First-principles data

Formula & System & Theory & Remark & Result \\
\hline
fluorinated monoclinic HfO2(001), with 7.6 bridging F per nm² & surface Hf atom (bonded to 4 O and 2 F, and to F of the adsorbate; 0.9 Å below the adsorbate-free surface's top heavy atom) beside reacted HF (split into F (on Hf) and H (on O)), coverage 0.95 per nm² & PBEsol ΔSCF on r2SCAN+rVV10 geometries & its lab check passed, but had no case like this; one of several forms of this termination; the surface is metastable, as it has a lower form; other products may be lower; less sure for a transition metal in a compound & Hf 4f7/2 binding energy shift relative to the substrate peak 0.47 eV \\
(101) surface of α-cristobalite SiO₂ with a single-silanol density of 4.9 nm⁻² & Hf atom (in C7H12HfN; bonded to H, N and 5 C, and to O of the surface) of the adsorbed product of the step O-Hf(C5H5)(NMe2)2* + H2 → O-HfH(C5H5)(NMe2)* + HNMe2 (earlier: HfCp(NMe2)3 binds at O-H and loses NMe2 as HNMe2), coverage 0.61 per nm² & r2SCAN ΔSCF on r2SCAN+rVV10 geometries & not checked against measurements; the product may have lower forms; less sure for a transition metal in a compound & Hf 4f7/2 core-level shift relative to Hf bonded to 3 N and 5 C in gas-phase HfCp(NMe2)3 1.11 eV; initial-state part of the Hf 4f7/2 shift (relative to Hf bonded to 3 N and 5 C in gaseous HfCp(NMe2)3) 1.43 eV; final-state (screening) part of the Hf 4f7/2 shift (relative to Hf bonded to 3 N and 5 C in gaseous HfCp(NMe2)3) -0.32 eV \\